Relaxed structures from a DFT study of interstitial O near the interface of SiO2 on Si(110)

They can include metastable forms and reference structures, such as a clean host or a free molecule. Learned potentials proposed many of the starting structures, and made any amorphous part.

A periodic cell (H6O74Si152), relaxed in r2SCAN:
232
Lattice="10.8886 0 0 0 11.5491 0 -0.1241 0.8352 31.0585" pbc="T T T"
Si 1.527 4.092 0.529
Si 1.511 0.315 0.604
Si 7.934 2.152 0.619
Si 7.968 6.076 0.632
Si 2.867 6.043 0.675
Si 1.442 7.897 0.65
Si 2.732 9.866 0.694
Si 6.638 0.201 0.821
Si 2.915 2.199 0.763
Si 6.68 4.127 0.838
Si 8.08 9.916 0.798
Si 6.696 8.028 0.86
Si 9.51 2.193 2.425
Si 0.036 4.109 2.428
Si 9.528 6.034 2.44
Si 0.022 0.293 2.484
Si 0.001 7.954 2.533
Si 9.55 9.904 2.613
Si 4.075 6.035 2.691
Si 3.999 9.878 2.684
Si 5.356 0.241 2.753
Si 4.062 2.2 2.782
Si 5.408 4.114 2.773
Si 5.387 7.987 2.772
Si 8.191 2.188 4.441
Si 8.195 6.035 4.448
Si 1.3 0.275 4.498
Si 1.294 4.119 4.466
Si 2.659 6.036 4.549
Si 1.304 7.957 4.516
Si 8.188 9.893 4.548
Si 6.824 0.263 4.568
Si 2.645 2.198 4.61
Si 6.842 4.114 4.588
Si 6.835 7.963 4.593
Si 2.642 9.89 4.57
Si 10.861 0.267 6.446
Si 9.504 2.188 6.41
Si 10.855 4.117 6.417
Si 9.503 6.042 6.418
Si 5.43 0.268 6.47
Si 4.064 2.195 6.486
Si 5.438 4.115 6.48
Si 4.063 6.035 6.452
Si -0.027 7.96 6.459
Si 5.431 7.962 6.484
Si 4.061 9.89 6.461
Si 9.512 9.889 6.482
Si 8.14 2.19 8.344
Si 1.342 4.115 8.346
Si 1.349 0.265 8.369
Si 6.778 0.265 8.395
Si 2.706 2.192 8.4
Si 6.782 4.115 8.402
Si 2.71 6.037 8.378
Si 8.137 6.043 8.35
Si 1.351 7.961 8.379
Si 6.775 7.964 8.414
Si 2.712 9.888 8.396
Si 8.137 9.888 8.393
Si 4.059 2.189 10.323
Si 9.508 2.187 10.266
Si -0.024 4.118 10.27
Si 5.422 4.115 10.323
Si 4.063 6.04 10.308
Si 9.506 6.044 10.27
Si -0.012 7.963 10.308
Si 5.423 7.965 10.344
Si 4.061 9.887 10.334
Si 9.513 9.884 10.303
Si -0.018 11.811 10.294
Si 5.42 11.812 10.317
Si 2.683 2.188 12.23
Si 8.145 2.184 12.192
Si 1.333 4.122 12.2
Si 6.791 4.116 12.235
Si 2.701 6.043 12.225
Si 8.15 6.045 12.199
Si 8.162 9.885 12.23
Si 1.332 11.805 12.231
Si 6.792 11.801 12.227
Si 1.338 7.966 12.251
Si 6.788 7.973 12.271
Si 2.701 9.889 12.265
Si 4.072 2.172 14.124
Si 9.523 2.181 14.095
Si -0.024 4.113 14.122
Si 9.503 6.05 14.119
Si 4.085 6.058 14.133
Si 5.422 11.81 14.143
Si 5.415 4.102 14.15
Si -0.017 7.965 14.189
Si 5.42 7.984 14.206
Si 4.04 9.893 14.218
Si 9.502 9.88 14.168
Si -0.02 11.804 14.162
Si 8.211 2.188 16.025
Si 1.46 4.094 15.954
Si 8.075 6.041 15.984
Si 2.717 6.054 16.03
Si 2.773 2.153 16.067
Si 6.786 4.083 16.058
Si 8.082 9.894 16.053
Si 1.326 11.837 16.106
Si 6.786 11.842 16.054
Si 1.304 7.957 16.158
Si 6.707 7.977 16.19
Si 2.675 9.887 16.175
Si 9.502 5.928 17.805
Si 9.632 2.316 17.928
Si 0.171 4.179 17.852
Si 4.121 2.17 18.013
Si 5.455 4.099 18.015
Si 4.027 5.971 17.972
Si 10.685 7.949 18.009
Si 9.423 9.949 17.955
Si -0.045 11.81 18.043
Si 5.463 11.787 18
Si 5.284 7.926 18.157
Si 3.996 9.965 18.163
O 8.587 2.751 19.133
O 8.587 5.507 19.122
H 3.215 2.175 19.202
O 0.995 4.321 19.29
O 3.092 5.927 19.326
O 8.539 10.074 19.349
O 6.441 11.704 19.326
O 6.367 4.123 19.398
O 0.862 11.599 19.404
O 3.136 10.281 19.549
O 6.095 7.654 19.587
Si 7.955 4.132 19.709
Si 1.894 5.313 20.212
Si 0.278 7.909 20.298
Si 7.44 10.836 20.25
Si 1.77 10.649 20.357
O 1.024 6.546 20.79
O 1.066 9.252 20.753
H 9.84 7.939 20.94
Si 6.117 8.173 21.113
O 6.661 9.697 21.094
O 8.298 4.122 21.262
O 8.103 11.873 21.298
O 2.482 4.484 21.456
O 1.96 11.446 21.741
O 4.637 8.21 21.788
O 6.994 7.199 22.084
O 4.944 3.976 22.346
O 3.099 2.083 22.393
Si 3.352 3.676 22.523
Si 8.734 4.597 22.723
Si 7.696 0.829 22.781
O 6.607 2.013 22.752
O 9.199 6.156 22.796
Si 2.068 0.967 22.943
O 9.967 3.712 23.244
Si 8.118 7.272 23.269
O 0.689 1.677 23.398
Si 6.085 3.409 23.363
Si 4.462 8.324 23.395
O 8.422 8.87 23.429
O 9.012 1.275 23.575
O 7.367 4.375 23.587
O 6.997 11.163 23.557
O 3.231 9.289 23.76
Si 10.203 2.281 23.967
O 4.129 6.854 24
O 5.831 8.912 24.048
O 2.94 4.054 24.053
Si 7.236 9.713 24.181
O 2.625 11.766 24.274
O 0.852 9.739 24.561
O 5.348 3.248 24.808
O 7.832 6.851 24.829
Si 2.415 10.242 24.771
Si 3.909 3.785 25.336
O 0 10.562 25.428
Si 3.61 6.673 25.53
O 10.135 2.53 25.573
O 2.006 6.9 25.617
H 10.188 9.914 25.601
O 7.648 9.94 25.735
O 10.274 7.173 25.925
O 9.074 4.88 26.117
O 4.034 5.215 26.093
Si 8.808 6.475 26.071
O 3.271 2.668 26.295
O 2.884 10.047 26.307
H 6.691 12.251 26.285
O 4.346 7.83 26.372
Si 9.47 3.437 26.737
Si 0.81 7.039 26.688
Si 6.797 10.878 26.774
O 5.345 10.233 26.936
Si 4.082 9.265 27.068
O 8.133 2.794 27.4
O 8.117 7.037 27.417
O 1.369 1.316 27.57
O 1.056 8.313 27.644
Si 2.65 2.281 27.722
O 0.859 5.775 27.675
O 10.48 3.585 27.997
O 7.497 10.846 28.229
O 9.868 12.019 28.351
O 2.184 3.64 28.48
O 9.718 9.417 28.461
O 3.735 1.48 28.623
Si 0.798 4.47 28.598
O 3.868 8.905 28.632
O 7.382 4.946 28.708
Si 0.549 12.12 28.74
O 5.93 2.832 28.844
Si 7.454 3.347 28.765
Si 7.412 6.545 28.777
Si 0.395 9.176 28.821
O 5.901 7.131 28.86
O 1.134 10.616 28.911
Si 8.952 10.784 28.881
Si 4.761 7.988 29.633
Si 4.807 2.05 29.688
O 8.305 2.9 30.083
O 8.293 6.985 30.079
O 0.679 1.328 30.17
O 0.563 4.86 30.152
O 0.503 8.495 30.282
O 3.759 6.989 30.424
O 5.531 0.881 30.539
O 8.872 10.839 30.488
O 5.519 8.985 30.649
H 3.551 10.703 30.612
O 4.014 3.031 30.702
H 5.595 5.025 30.768

A periodic cell (H6O74Si152, charge -1, net moment 1 μB), relaxed in r2SCAN:
232
Lattice="10.8886 0 0 0 11.5491 0 -0.1241 0.8352 31.0585" pbc="T T T"
O 2.255 5.113 0.088
Si 1.326 3.852 0.497
Si 1.511 0.325 0.619
Si 7.945 2.239 0.616
Si 8.011 6.153 0.635
Si 3.082 6.364 0.7
Si 1.467 8.02 0.727
Si 2.763 9.94 0.73
Si 2.907 2.164 0.805
Si 6.696 4.218 0.841
Si 6.664 0.29 0.853
Si 6.818 8.165 0.861
Si 8.162 10.047 0.854
Si 0.06 0.368 2.519
Si 9.497 2.238 2.454
Si 0 4.148 2.465
Si 9.543 6.104 2.462
Si 0.029 8.018 2.587
Si 4.144 6.104 2.748
Si 5.442 8.062 2.746
Si 4.034 9.944 2.71
Si 9.61 9.988 2.662
Si 5.384 0.31 2.782
Si 4.074 2.254 2.805
Si 5.437 4.161 2.781
Si 1.337 0.339 4.525
Si 8.196 2.229 4.47
Si 1.312 4.173 4.472
Si 8.205 6.091 4.461
Si 6.835 0.313 4.604
Si 2.669 2.261 4.638
Si 6.861 4.162 4.606
Si 2.683 6.092 4.568
Si 1.334 8.015 4.556
Si 6.861 8.03 4.594
Si 2.669 9.947 4.592
Si 8.211 9.954 4.57
Si 9.522 2.231 6.426
Si -0.019 4.161 6.423
Si 9.514 6.086 6.43
Si -0.01 0.309 6.461
Si 5.435 0.304 6.496
Si 4.079 2.241 6.513
Si 5.452 4.155 6.494
Si 4.074 6.074 6.473
Si -0.016 8.002 6.481
Si 5.441 8 6.482
Si 4.072 9.93 6.488
Si 9.529 9.936 6.503
Si 1.355 0.291 8.387
Si 6.785 0.292 8.414
Si 2.705 2.217 8.413
Si 8.145 2.214 8.351
Si 1.345 4.143 8.359
Si 6.791 4.143 8.415
Si 2.711 6.06 8.389
Si 8.141 6.068 8.354
Si 1.355 7.986 8.4
Si 6.78 7.99 8.417
Si 2.71 9.91 8.409
Si 8.138 9.912 8.4
Si 4.053 2.2 10.334
Si 9.502 2.197 10.275
Si -0.034 4.125 10.273
Si 5.414 4.121 10.323
Si 4.058 6.049 10.317
Si 9.499 6.055 10.278
Si -0.022 7.97 10.315
Si 5.414 7.972 10.34
Si 4.054 9.896 10.344
Si 9.504 9.893 10.312
Si -0.029 11.817 10.297
Si 5.409 11.82 10.32
Si 2.665 2.178 12.229
Si 8.127 2.175 12.188
Si 1.317 4.115 12.205
Si 6.774 4.107 12.236
Si 2.684 6.032 12.223
Si 8.128 6.034 12.195
Si 8.139 9.874 12.226
Si 1.318 11.798 12.234
Si 6.775 11.795 12.229
Si 1.323 7.957 12.256
Si 6.769 7.964 12.272
Si 2.684 9.878 12.265
Si 4.046 2.149 14.126
Si 9.498 2.159 14.092
Si -0.052 4.089 14.121
Si 5.388 4.077 14.144
Si 4.059 6.032 14.132
Si 9.476 6.025 14.115
Si 5.396 11.787 14.137
Si -0.048 7.94 14.181
Si 5.391 7.957 14.204
Si 4.016 9.87 14.219
Si 9.475 9.857 14.16
Si -0.048 11.78 14.156
Si 8.185 2.159 16.021
Si 1.422 4.061 15.961
Si 2.68 6.02 16.021
Si 8.051 6.009 15.982
Si 8.052 9.863 16.038
Si 6.758 11.813 16.047
Si 2.734 2.119 16.06
Si 6.758 4.053 16.05
Si 1.269 7.924 16.147
Si 1.286 11.804 16.103
Si 6.681 7.944 16.187
Si 2.635 9.853 16.162
Si 9.475 5.896 17.809
Si 9.601 2.289 17.929
Si 0.148 4.149 17.872
Si 9.386 9.912 17.942
Si 4.083 2.133 18
Si 5.416 4.062 17.995
Si 3.992 5.937 17.956
Si 10.658 7.92 18.001
Si 5.415 11.745 17.973
Si 10.803 11.778 18.039
Si 5.252 7.886 18.145
Si 3.955 9.923 18.143
O 8.549 2.72 19.134
O 8.549 5.477 19.122
H 3.188 2.139 19.198
O 0.971 4.295 19.319
O 3.071 5.897 19.324
O 8.477 10.005 19.326
O 6.376 11.643 19.311
O 6.323 4.091 19.386
O 0.829 11.573 19.401
O 3.101 10.236 19.538
O 6.04 7.598 19.59
Si 7.908 4.101 19.695
Si 1.876 5.3 20.221
Si 7.38 10.773 20.221
Si 0.255 7.897 20.287
Si 1.745 10.628 20.348
O 1.008 6.539 20.791
O 1.028 9.243 20.769
H 9.817 7.917 20.931
Si 6.074 8.115 21.113
O 6.609 9.642 21.088
O 8.229 4.093 21.256
O 8.05 11.823 21.25
O 2.478 4.51 21.49
O 1.964 11.445 21.719
O 4.605 8.14 21.814
O 6.97 7.144 22.077
O 3.086 2.101 22.382
O 4.949 3.971 22.366
Si 3.351 3.688 22.543
Si 7.672 0.783 22.734
O 6.6 1.983 22.744
Si 8.716 4.561 22.699
O 9.192 6.116 22.767
Si 2.081 0.96 22.926
O 9.96 3.667 23.182
Si 8.116 7.239 23.238
O 0.697 1.65 23.408
Si 6.088 3.377 23.368
Si 4.445 8.295 23.419
O 8.421 8.84 23.362
O 9.026 1.207 23.473
O 6.98 11.125 23.53
O 7.376 4.335 23.606
O 3.223 9.267 23.779
Si 10.179 2.235 23.907
O 5.842 8.864 24.034
O 2.965 4.053 24.087
O 4.097 6.844 24.065
Si 7.246 9.674 24.146
O 2.682 11.762 24.235
O 0.794 10.044 24.62
O 5.36 3.201 24.816
O 7.889 6.855 24.819
H 0.371 9.194 24.764
Si 2.39 10.257 24.755
Si 3.942 3.774 25.362
O 10.018 2.464 25.507
Si 3.659 6.661 25.619
O 7.689 9.899 25.687
O 2.054 6.809 25.812
O 10.366 7.134 25.918
O 9.102 4.872 26.077
O 4.13 5.197 26.126
Si 8.874 6.473 26.052
H 6.878 0.725 26.214
O 3.283 2.681 26.332
O 2.877 10.026 26.288
O 4.392 7.853 26.419
Si 9.411 3.4 26.676
O 5.367 10.346 26.741
Si 6.873 10.894 26.694
Si 0.816 6.979 26.833
Si 4.149 9.343 27.014
O 8.057 2.845 27.38
O 8.235 7.052 27.412
O 1.396 1.287 27.579
O 1.05 8.284 27.743
Si 2.649 2.286 27.753
O 10.473 3.462 27.885
O 0.709 5.764 27.876
O 7.509 10.819 28.179
O 9.882 12.005 28.319
O 2.133 3.638 28.495
Si 0.684 4.351 28.641
O 4.04 9.114 28.61
O 9.71 9.408 28.551
O 3.736 1.508 28.668
O 7.356 5.021 28.686
Si 7.418 3.42 28.759
Si 7.497 6.615 28.774
O 6.036 7.315 28.834
Si 0.553 12.111 28.75
O 5.892 2.918 28.859
Si 0.386 9.173 28.905
O 1.136 10.609 28.928
Si 8.944 10.799 28.884
Si 5.005 8.29 29.618
Si 4.803 2.109 29.725
O 8.285 2.973 30.065
O 8.382 6.999 30.089
O 0.674 1.322 30.178
O 0.28 4.479 30.203
O 0.512 8.537 30.38
O 5.867 9.316 30.511
O 8.858 10.955 30.482
O 5.56 0.958 30.568
O 4.09 7.426 30.609
H 3.573 10.739 30.639
O 3.995 3.083 30.73
H 5.607 5.115 30.771

A periodic cell (H6O74Si152, charge -2), relaxed in r2SCAN:
232
Lattice="10.8886 0 0 0 11.5491 0 -0.1241 0.8352 31.0585" pbc="T T T"
Si 1.587 4.213 0.072
Si 1.533 0.385 0.572
Si 7.947 2.192 0.625
Si 2.896 2.319 0.658
Si 2.887 6.087 0.747
Si 7.987 6.099 0.657
Si 1.452 7.923 0.735
Si 2.708 9.91 0.725
Si 6.644 0.245 0.833
Si 6.678 4.163 0.854
Si 6.749 8.084 0.866
Si 8.107 9.976 0.853
Si 0.149 4.161 2.314
Si 9.553 2.29 2.413
Si 0.04 0.366 2.469
Si 9.563 6.028 2.46
Si -0.008 7.985 2.587
Si 9.589 9.967 2.648
Si 5.325 0.301 2.746
Si 4.013 2.255 2.725
Si 4 9.916 2.695
Si 5.391 4.15 2.784
Si 4.067 6.081 2.758
Si 5.387 8.021 2.762
Si 8.204 2.23 4.418
Si 1.262 4.165 4.438
Si 8.197 6.072 4.439
Si 1.309 0.329 4.489
Si 6.815 0.318 4.555
Si 2.64 2.261 4.593
Si 6.843 4.147 4.588
Si 2.65 6.063 4.599
Si 1.307 7.992 4.551
Si 6.843 8.008 4.58
Si 2.638 9.932 4.58
Si 8.183 9.948 4.552
Si -0.025 0.309 6.44
Si 9.501 2.228 6.403
Si 10.86 4.155 6.412
Si 9.496 6.074 6.419
Si 5.426 0.31 6.465
Si 4.056 2.235 6.473
Si 5.44 4.149 6.483
Si 4.063 6.07 6.478
Si 5.431 8 6.476
Si 10.851 7.998 6.478
Si 4.059 9.929 6.466
Si 9.509 9.934 6.487
Si 8.141 2.221 8.343
Si 1.345 0.299 8.369
Si 6.772 0.3 8.395
Si 2.703 2.228 8.396
Si 1.332 4.147 8.351
Si 6.779 4.145 8.407
Si 2.707 6.068 8.398
Si 8.134 6.075 8.353
Si 1.343 7.993 8.393
Si 6.771 7.998 8.413
Si 2.707 9.921 8.401
Si 8.133 9.924 8.398
Si -0.021 0.289 10.298
Si 5.415 0.292 10.321
Si 4.051 2.217 10.325
Si 9.502 2.214 10.271
Si -0.027 4.144 10.279
Si 5.417 4.141 10.329
Si 4.056 6.067 10.325
Si 9.498 6.071 10.277
Si -0.018 7.991 10.321
Si 5.42 7.993 10.348
Si 4.055 9.915 10.34
Si 9.506 9.913 10.312
Si 2.677 2.21 12.237
Si 8.14 2.206 12.199
Si 1.325 4.144 12.213
Si 6.782 4.138 12.244
Si 2.696 6.065 12.242
Si 8.144 6.067 12.208
Si 8.155 9.909 12.241
Si 1.325 11.827 12.239
Si 6.782 11.824 12.235
Si 1.331 7.989 12.265
Si 6.78 7.996 12.281
Si 2.697 9.912 12.274
Si 4.061 2.188 14.136
Si 9.514 2.198 14.105
Si -0.031 4.13 14.136
Si 9.494 6.068 14.131
Si 5.407 4.119 14.161
Si 4.076 6.075 14.151
Si -0.024 7.984 14.203
Si 5.414 8.001 14.221
Si 4.031 9.91 14.231
Si 9.491 9.898 14.183
Si -0.026 11.821 14.173
Si 5.415 11.828 14.155
Si 8.205 2.199 16.039
Si 1.448 4.107 15.972
Si 2.706 6.068 16.047
Si 8.068 6.054 15.999
Si 2.763 2.165 16.08
Si 6.779 4.095 16.068
Si 8.074 9.906 16.073
Si 1.312 11.849 16.122
Si 6.776 11.855 16.07
Si 1.29 7.971 16.174
Si 6.696 7.989 16.212
Si 2.665 9.9 16.19
Si 9.492 5.934 17.822
Si 9.621 2.325 17.946
Si 0.164 4.186 17.873
Si 4.114 2.178 18.024
Si 5.448 4.108 18.021
Si 4.016 5.977 17.987
Si 10.673 7.955 18.028
Si 9.404 9.954 17.984
Si 5.454 11.793 18.017
Si -0.059 11.814 18.062
Si 5.272 7.93 18.184
Si 3.985 9.972 18.178
O 8.574 2.762 19.148
O 8.575 5.514 19.137
H 3.212 2.19 19.216
O 0.987 4.322 19.311
O 3.088 5.917 19.344
O 6.427 11.705 19.344
O 6.355 4.133 19.405
O 8.517 10.074 19.376
O 0.854 11.598 19.417
O 6.06 7.648 19.621
O 3.126 10.286 19.563
Si 7.94 4.141 19.731
Si 1.896 5.302 20.239
Si 0.275 7.902 20.317
Si 7.413 10.833 20.283
Si 1.761 10.651 20.378
O 1.028 6.543 20.807
O 1.059 9.249 20.761
H 9.839 7.928 20.962
O 6.62 9.691 21.107
Si 6.083 8.163 21.155
O 8.272 4.131 21.28
O 8.076 11.869 21.325
O 2.485 4.467 21.473
O 4.605 8.185 21.829
O 1.948 11.444 21.755
O 6.977 7.187 22.102
O 3.098 2.063 22.406
O 4.939 3.954 22.368
Si 3.347 3.656 22.556
Si 7.695 0.817 22.826
O 6.606 2.002 22.805
Si 8.72 4.588 22.75
O 9.18 6.149 22.809
Si 2.069 0.951 22.979
O 9.957 3.691 23.227
Si 8.094 7.255 23.305
O 0.692 1.672 23.414
Si 6.07 3.401 23.409
Si 4.428 8.304 23.445
O 8.4 8.854 23.443
O 9.029 1.255 23.587
O 7.353 4.368 23.608
O 6.997 11.143 23.583
O 3.196 9.262 23.799
Si 10.207 2.28 23.997
O 2.92 4.03 24.073
O 4.102 6.834 24.051
O 5.816 8.896 24.052
Si 7.22 9.691 24.221
O 2.64 11.728 24.28
O 0.758 10.004 24.642
O 5.323 3.256 24.84
Si 2.351 10.217 24.808
O 7.817 6.833 24.854
H 0.311 9.196 24.909
Si 3.866 3.754 25.383
O 10.148 2.536 25.582
Si 3.58 6.663 25.593
O 1.988 6.951 25.674
O 7.606 9.906 25.769
O 10.269 7.225 25.88
O 9.101 4.876 26.108
O 3.972 5.188 26.13
Si 8.83 6.465 26.089
O 3.25 2.592 26.286
O 2.834 9.965 26.333
H 6.712 12.238 26.323
O 4.362 7.81 26.41
Si 0.756 6.954 26.741
Si 9.543 3.454 26.801
Si 6.775 10.861 26.81
O 5.297 10.257 26.919
Si 4.07 9.246 27.103
O 8.148 2.818 27.381
O 8.145 7.019 27.439
O 1.404 1.122 27.524
O 0.646 5.579 27.49
Si 2.617 2.175 27.721
O 0.981 8.169 27.777
O 10.524 3.516 28.042
O 7.469 10.796 28.262
O 9.864 11.932 28.322
O 2.109 3.464 28.479
O 3.754 1.401 28.607
O 9.659 9.339 28.566
Si 7.446 3.341 28.742
O 7.349 4.945 28.724
O 3.896 8.914 28.673
Si 0.545 12.028 28.729
O 5.924 2.804 28.766
Si 0.847 4.516 28.773
Si 7.426 6.54 28.802
O 5.931 7.165 28.888
Si 0.335 9.083 28.925
O 1.097 10.511 28.933
Si 8.929 10.744 28.914
Si 4.824 2.022 29.648
O 1.927 5.603 29.617
Si 4.853 8.079 29.694
O 0.677 1.241 30.147
O 8.245 2.877 30.082
O 8.312 6.973 30.103
O 0.125 4.369 30.326
O 0.432 8.491 30.421
O 5.596 0.887 30.518
O 8.855 10.892 30.516
O 5.716 9.144 30.56
O 4.071 2.998 30.686
O 3.967 7.204 30.695
H 3.558 10.697 30.666
H 5.588 5.059 30.788

A periodic cell (H6O74Si152, charge -2), relaxed in r2SCAN:
232
Lattice="10.8886 0 0 0 11.5491 0 -0.1241 0.8352 31.0585" pbc="T T T"
Si 1.587 4.134 0.529
Si 1.53 0.342 0.601
Si 7.969 2.191 0.625
Si 2.952 2.23 0.718
Si 2.918 6.095 0.672
Si 7.966 6.112 0.662
Si 2.755 9.898 0.733
Si 6.694 0.211 0.804
Si 1.476 7.928 0.757
Si 8.128 9.912 0.776
Si 6.695 4.155 0.863
Si 6.7 8.064 0.876
Si 9.543 2.24 2.44
Si 0.089 4.149 2.444
Si 0.055 0.335 2.5
Si 9.554 6.061 2.457
Si 0.016 7.987 2.604
Si 9.579 9.945 2.615
Si 5.4 0.275 2.748
Si 4.109 6.064 2.697
Si 4.027 9.923 2.711
Si 4.066 2.212 2.772
Si 5.418 4.128 2.792
Si 5.397 8.025 2.79
Si 1.312 0.315 4.52
Si 8.215 2.226 4.453
Si 1.312 4.151 4.489
Si 8.211 6.065 4.456
Si 8.207 9.933 4.547
Si 6.844 0.302 4.576
Si 2.666 2.23 4.616
Si 6.855 4.143 4.603
Si 2.679 6.068 4.552
Si 1.326 7.992 4.562
Si 6.857 8 4.596
Si 2.657 9.933 4.589
Si 9.512 2.226 6.428
Si -0.022 4.154 6.434
Si 9.508 6.076 6.433
Si -0.022 0.305 6.461
Si 5.441 0.307 6.474
Si 4.071 2.231 6.496
Si 5.448 4.151 6.492
Si 4.073 6.071 6.456
Si -0.021 7.996 6.488
Si 5.442 7.999 6.482
Si 4.071 9.929 6.475
Si 9.52 9.926 6.489
Si 1.347 0.303 8.382
Si 6.778 0.303 8.401
Si 2.707 2.231 8.407
Si 8.14 2.229 8.359
Si 1.34 4.153 8.364
Si 6.78 4.153 8.417
Si 2.711 6.075 8.381
Si 8.138 6.08 8.365
Si 1.348 7.998 8.403
Si 6.774 8.002 8.414
Si 2.71 9.926 8.404
Si 8.138 9.926 8.397
Si -0.027 0.302 10.302
Si 5.41 0.303 10.316
Si 4.049 2.23 10.333
Si 9.496 2.227 10.286
Si -0.033 4.157 10.285
Si 5.412 4.156 10.332
Si 4.051 6.079 10.313
Si 9.495 6.083 10.292
Si -0.021 8.002 10.327
Si 5.413 8.005 10.334
Si 4.05 9.926 10.341
Si 9.503 9.924 10.313
Si 2.667 2.23 12.238
Si 8.123 2.226 12.209
Si 1.312 4.161 12.218
Si 6.769 4.157 12.248
Si 2.682 6.081 12.227
Si 8.133 6.085 12.221
Si 8.143 9.927 12.236
Si 1.314 11.848 12.24
Si 6.771 11.842 12.224
Si 1.32 8.006 12.271
Si 6.769 8.013 12.256
Si 2.683 9.931 12.268
Si 4.043 2.215 14.137
Si 9.488 2.225 14.121
Si -0.058 4.15 14.136
Si 4.052 6.094 14.135
Si 5.398 11.855 14.132
Si 5.391 4.144 14.161
Si 9.478 6.091 14.151
Si -0.042 8.009 14.207
Si 5.389 8.022 14.172
Si 4.012 9.938 14.219
Si 9.477 9.924 14.176
Si -0.05 11.853 14.162
Si 1.4 4.127 15.978
Si 2.653 6.082 16.012
Si 8.063 6.077 16.032
Si 6.764 11.89 16.032
Si 2.73 2.199 16.075
Si 8.193 2.236 16.071
Si 6.765 4.126 16.065
Si 6.684 8.019 16.129
Si 8.057 9.936 16.058
Si 1.269 11.889 16.112
Si 1.262 8.002 16.181
Si 2.625 9.948 16.163
Si 0.163 4.217 17.925
Si 3.982 6.008 17.923
Si 9.476 5.959 17.886
Si 4.092 2.228 18.008
Si 9.592 2.372 18.015
Si 5.434 4.155 18.012
Si 5.198 7.986 18.011
Si 9.365 9.97 17.993
Si 5.441 11.857 17.967
Si 10.659 7.984 18.055
Si 3.964 10.036 18.122
Si 10.78 11.841 18.059
H 3.197 2.216 19.203
O 8.581 2.823 19.236
O 8.589 5.541 19.215
O 6.491 11.834 19.222
O 1.032 4.35 19.334
O 3.089 5.978 19.298
O 6.342 4.184 19.385
O 6.019 7.678 19.392
O 8.469 10.086 19.366
O 0.836 11.61 19.378
O 3.107 10.313 19.506
Si 7.905 4.191 19.821
Si 7.333 10.872 20.23
Si 1.952 5.344 20.254
Si 1.759 10.685 20.348
Si 0.293 7.928 20.351
O 1.07 6.574 20.817
O 1.067 9.289 20.758
Si 6.004 8.191 20.929
O 6.361 9.769 20.865
H 9.863 7.927 20.997
O 7.949 11.822 21.347
O 8.115 4.184 21.389
O 2.613 4.543 21.472
O 4.536 8.115 21.621
O 7.06 7.238 21.671
O 1.97 11.528 21.682
O 3.122 2.128 22.399
O 5.02 3.909 22.477
Si 3.411 3.706 22.599
Si 7.688 0.657 22.915
Si 2.102 0.998 22.937
Si 8.628 4.576 22.877
O 6.551 1.823 22.977
O 8.999 6.141 22.972
Si 7.968 7.392 23.04
O 8.458 8.951 23.075
O 9.957 3.734 23.221
Si 4.352 8.41 23.224
O 9.093 1.261 23.395
O 0.741 1.735 23.383
Si 6.068 3.243 23.55
O 2.973 9.199 23.551
O 5.559 9.318 23.741
O 7.361 4.185 23.811
O 7.246 10.998 23.801
Si 10.206 2.276 23.899
O 4.22 6.943 23.919
O 2.951 4.101 24.108
Si 7.188 9.341 24.198
O 2.675 11.723 24.199
O 7.126 7.536 24.388
H 0.28 9.243 24.71
O 0.734 10.089 24.696
Si 2.347 10.198 24.672
O 5.243 3.113 24.947
Si 3.884 3.866 25.438
O 10.07 2.422 25.504
Si 3.894 6.812 25.496
O 2.311 7.144 25.682
O 7.535 9.618 25.79
O 4.255 5.33 26.028
O 9.225 4.854 26.134
O 10.634 7.066 26.191
O 2.951 9.947 26.158
O 4.695 7.965 26.298
H 7.151 12.157 26.267
O 3.114 2.946 26.496
Si 9.577 3.37 26.713
Si 6.921 10.783 26.708
Si 1.234 6.967 26.864
O 5.334 10.536 26.885
Si 9.518 6.2 27.011
Si 4.234 9.375 26.956
O 8.172 7.015 27.42
O 8.225 2.827 27.453
O 1.61 5.581 27.589
O 1.438 1.253 27.655
O 10.726 3.428 27.833
Si 2.559 2.402 27.913
O 1.332 8.169 27.948
O 7.552 10.63 28.215
O 9.9 11.899 28.341
O 10.2 5.758 28.4
O 3.999 9.01 28.534
O 9.843 9.292 28.47
Si 0.666 4.652 28.608
O 3.75 1.562 28.673
Si 7.522 3.391 28.785
O 7.324 4.978 28.781
Si 7.423 6.582 28.781
Si 9.009 10.633 28.847
Si 0.566 12.061 28.774
O 6.028 2.799 28.885
O 2.029 3.56 28.882
O 5.918 7.174 28.851
Si 0.496 9.103 28.93
O 1.186 10.571 28.991
Si 4.799 8.079 29.58
Si 4.865 2.061 29.702
O 8.388 2.978 30.118
O 8.239 7.059 30.122
O 0.591 1.239 30.236
O 0.548 4.944 30.259
O 3.755 7.133 30.4
O 0.468 8.537 30.45
O 8.906 10.725 30.468
O 5.567 0.864 30.553
O 5.56 9.035 30.647
H 3.58 10.693 30.657
O 4.151 3.041 30.788
H 5.59 5.09 30.813
